Calculated properties

We ran AM05 on LaLu3As4 in #65 (remark: doubtful: it includes the strain energy of another functional's geometry) and found that its ΔH_f is -1.45 eV/atom.
When Heusler NbCo2Al in #225 (under 4 GPa pressure) is calculated with HSE06, the calculated band-gap energy is 0.00 eV.
We ran HISS on CsFeI3 in #194 (non-spin-polarized) (remark: doubtful: it includes the strain energy of another functional's geometry) and found that its energy relative to the ferromagnetically initialized state is 1986 meV per Fe atom.
We ran r2SCAN on ScCo2TaO6 in #146 (remark: doubtful: the cells may be in different spin or electronic states, so their differences needn't come from the stated change) and found that its atomic volume is 10.6 Å^3/atom.
When Sn4Ge4SeSTe6 in #6 (under biaxial strain of +2% in the (001) plane) is calculated with PBEsol, the atomic volume is 27.3 Å^3/atom.
When CaS2C2O6F6 in R-3 (+1.2% biaxial strain in the (0001) plane) is calculated with r2SCAN+D3(BJ), the avg. NN distance r_NN is 1.449 Å, the d_min(F–first shell) is 1.341 Å, the maximum distance from F to its first-shell neighbors is 1.341 Å and the ε_zz (z normal to the (0001) plane) is -0.664 %.
We ran r2SCAN on CoNi3 in #139 and found that its D_calc is 9.212 g/cm^3, its avg. NN distance r_NN is 2.451 Å, its cell length a is 3.465 Å, its cell parameter along the c axis is 14.11 Å and its average Co-site bond length (12 nearest neighbors) is 2.465 Å.
We ran HSE06 on Na2HgSiSSe3 in #8 and found that its D_calc is 4.433 g/cm^3, its avg. NN distance r_NN is 2.409 Å, its cell length a is 7.795 Å, its unit-cell edge length b is 8.082 Å, its cell parameter along the c axis is 6.924 Å and its conventional unit cell angle β is 111.0 degrees.
When Zr4GaSi in #97 is calculated with HSE12 (remark: without LO-TO splitting), the top zone-centre optical mode is 308 cm⁻¹.
We ran MACE-MPA-0 (machine-learned potential) on AgCeCu2 in #194 and found that its min. optical phonon freq. at Γ (imag. as negative) is 50.86 cm⁻¹.
We ran PBEsol on La4CSeS in #74 and found that its electronic density of states near the Fermi level (within about 0.4 eV) is 0.681 states/eV per atom.
We ran GAM on HfFe4Zr in F-43m (+1% uniaxial strain along [001]) and found that its calculated band-gap energy is 0.00 eV.
We ran optB86b-vdW on ZrTaSnS6 in Cm and found that its electronic density of states near the Fermi level (within about 0.2 eV) is 0.252 states/eV per atom.
We ran r2SCAN on SrCaRu2O6 in P4/mmm (on the lattice of SrCaSn2O6) and found that its net magnetization is 0.45 μ_B/atom.
When GeSb3 in #166 is calculated with HSE06, the electronic density of states near the Fermi level (within about 0.2 eV) is 0.265 states/eV per atom.
When Mn2CoS2O4 in #8 is calculated with HISS (remark: doubtful: the k-mesh, or the interpolation on it, may be too coarse), the net magnetization is 0.70 μ_B/atom.
We ran SCAN on WRu8 in #139 and found that its electronic density of states near the Fermi level (within about 0.2 eV) is 1.044 states/eV per atom.
When Y3NbO7 in #62 is calculated with MACE-MPA-0+D3(BJ) (machine-learned potential), the atomic volume is 13.4 Å^3/atom.
We ran EAM (force field) on Fe14CoPt in #139 and found that its bulk elastic modulus is 186 GPa.
When GdY3Cu2O8 in #38 (-2% [010] uniaxial strain) is calculated with r2SCAN, the atomic volume is 12.3 Å^3/atom.
We ran PBEsol+U on a freestanding sheet of CrOCl (uniaxial ΔL/L_0 = -0.5% along the in-plane direction orthogonal to a shortest lattice vector) and found that its electron affinity χ is 5.09 eV.
We ran LAK on CsMoBr6 in #166 and found that its net magnetization is 0.12 μ_B/atom.
We ran r2SCAN+rVV10 on Ti2S2SeTe in #6 and found that its atomic volume is 22.5 Å^3/atom.
When ZnCd5Se3Te3 in #6 is calculated with SevenNet-0 (machine-learned potential), the min. optical phonon freq. at Γ (imag. as negative) is 27.81 cm⁻¹.
We ran PET-OMAD-S (machine-learned potential) on Ge3Si2C in #8 and found that its bulk elastic modulus is 101 GPa.
We ran PBEsol on Hf3TaAl2C2 in #164 and found that its electronic density of states near the Fermi level (within about 0.4 eV) is 0.331 states/eV per atom.
We ran vdW-DF3-opt1 on perovskite LaNiO3 in #167 (under biaxial strain of +3% in the (0001) plane, other dimensions fixed) and found that its electronic density of states near the Fermi level (within about 0.2 eV) is 0.473 states/eV per atom.
When USSe in #62 (+1% [100] uniaxial strain) is calculated with rVV10, the atomic volume is 22.8 Å^3/atom.
We ran r2SCAN+rVV10 on Ta2WVTe8 in #156 (under biaxial strain of +0.8% in the (0001) plane) and found that its cell length a is 3.666 Å, its cell parameter along the c axis is 28.02 Å, its D_calc is 8.238 g/cm^3, its avg. NN distance r_NN is 2.765 Å, its d_min(V–first shell) is 2.724 Å and its maximum distance from V to its first-shell neighbors is 2.726 Å.
We ran r2SCAN+D3(BJ) on As2SeS2O2 in #15 (remark: doubtful) and found that its ΔH_f is -0.36 eV/atom.
We ran HSE06 on Au2CuPO4 in #1 and found that its calculated minimum direct band gap is 1.508 eV.
When HfCr6P4 in #187 is calculated with vdW-DF3-opt1, the electronic density of states near the Fermi level (within about 0.4 eV) is 1.060 states/eV per atom.